Computed values

Calculations on the (011) surface of FeCo2B in Pnma with r²SCAN yield a surface energy σ of 2.67 J/m2.
In experiments on Sc2Se3 (Fddd), the band gap is 2.13 eV. Calculations on Sc2Se3 in Fddd, #70 with r2SCANh yield a computed band-gap energy of 1.52 eV.
Calculations on a neutral N vacancy in Th3AsN3 in R3m with r²SCAN yield a change in net spin moment caused by a single vacancy of 0.00 μB.
Calculations on Ni_i in beta-CdP2 with the study of a defect in HSE06 (with r2SCAN's lattice and size correction) yield an EC − ED (HSE06) of 1.44 eV and a deepest defect transition level measured from the nearer of the VBM and CBM (HSE06) of 0.70 eV.
With r²SCAN, we obtain for the (101) surface plane of MgPd6Sn in P4/mmm, #123 a workfunction of 4.49 eV.
With r²SCAN, we obtain for A15 Nb3Ga in Pm-3n a crystallographic density Dx of 8.40 g cm⁻³, an atomisation energy per atom of 5.77 eV per atom and a DOS(EF) of 1.545 per eV per atom.
Calculations on RbInTe2 in I4/mcm with the study of doping limits (r2SCAN+rVV10, against HSE06's band edges) yield an n-type Fermi-level limit below EC of -0.39 eV.
With r²SCAN, we obtain for pyrite-type N2Si a crystallographic density Dx of 4.26 g cm⁻³, an energy relative to competing phases of 378 meV/atom and an atomisation energy per atom of 5.36 eV per atom.
Calculations on Nb5Sb4 in I4/m with r²SCAN yield a shear modulus μ of 51 GPa and a tensile modulus of 131 GPa.
Calculations on the (211) surface plane of Ag2AuSr in I4/mmm, #139 with r²SCAN (remark: perhaps lowered by a distortion) yield a surface energy σ of 0.41 J/m2.
With r2SCANh, we obtain for Ag15Ga16NaS24Te8 in P1, #1 an enthalpy of formation of -0.60 eV per atom.
With r²SCAN, we obtain for Ag2BeSe4Sn in I-4, #82 a bulk modulus B0 of 56 GPa.
With r²SCAN, we obtain for the (110) surface plane of Hf5O36Sr24V in P-1, #2 an ionisation energy of 2.22 eV.
With r²SCAN, we obtain for Al7CuN16Ti8 in P-1, #2 an enthalpy of formation of -1.47 eV per atom.
With HSE06+D3, we obtain for pyrite RuS2 in Pa-3 a magnetic moment per atom of 0.00 μB/atom.
With HSE06, we obtain for Cu3POSe3 in Cm a computed minimum direct energy gap of 1.51 eV and a computed electronic band gap Eg with SOC included of 1.27 eV.